DFT results

ThNiAs2 (space group P4/nmm) / r2SCAN+rVV10 / DFT (r2SCAN+rVV10) work of adhesion to the magnesium (0001) surface: 2.16 J/m² / W$_{ad}$/W$_{coh}$ with Mg(0001) (r²SCAN+rVV10): 1.524
BaMg$_5$Sb$_4$ (space group No. 164) / r2SCAN+rVV10 / DFT (r2SCAN+rVV10) work of adhesion to the magnesium (0001) surface: 0.62 J/m²
AlB2-type B$_2$Zr / r2SCAN+rVV10 / DFT (r2SCAN+rVV10) work of adhesion to the magnesium (0001) surface: 4.31 J/m² / W$_{ad}$/W$_{coh}$ with Mg(0001) (r²SCAN+rVV10): 3.045
NaPd4Cd8 (space group I4/mmm) / r2SCAN+rVV10 / DFT (r2SCAN+rVV10) work of adhesion to the magnesium (0001) surface: 1.91 J/m² / W$_{ad}$/W$_{coh}$ with Mg(0001) (r²SCAN+rVV10): 1.35
Dy$_3$Hg$_3$Pd$_2$ (space group No. 189) / r2SCAN+rVV10 / DFT (r2SCAN+rVV10) work of adhesion to the magnesium (0001) surface: 1.80 J/m² / W$_{ad}$/W$_{coh}$ with Mg(0001) (r²SCAN+rVV10): 1.272
perovskite NaO$_3$W / r2SCAN+rVV10 / DFT (r2SCAN+rVV10) work of adhesion to the magnesium (0001) surface: 1.29 J/m² / W$_{ad}$/W$_{coh}$ with Mg(0001) (r²SCAN+rVV10): 0.908
α-CV$_2$ / r2SCAN+rVV10 / DFT (r2SCAN+rVV10) work of adhesion to the magnesium (0001) surface: 2.68 J/m²
CuNbTe$_2$ (space group No. 186), partner: Mg(0001) / r2SCAN+rVV10 / DFT (r2SCAN+rVV10) work of adhesion to the magnesium (0001) surface: 0.64 J/m² / W$_{ad}$/W$_{coh}$ with Mg(0001) (r²SCAN+rVV10): 0.451 / interfacial energy γ with the magnesium (0001) surface calculated using r2SCAN+rVV10: 0.53 J/m²
Cu$_5$La$_4$Sb$_8$ (space group No. 99) / r2SCAN+rVV10 / DFT (r2SCAN+rVV10) work of adhesion to the magnesium (0001) surface: 1.02 J/m² / W$_{ad}$/W$_{coh}$ with Mg(0001) (r²SCAN+rVV10): 0.723
rock-salt LaTe / r2SCAN+rVV10 / DFT (r2SCAN+rVV10) work of adhesion to the magnesium (0001) surface: 0.73 J/m² / interfacial energy γ with the magnesium (0001) surface calculated using r2SCAN+rVV10: 0.56 J/m² / W$_{ad}$/W$_{coh}$ with Mg(0001) (r²SCAN+rVV10): 0.514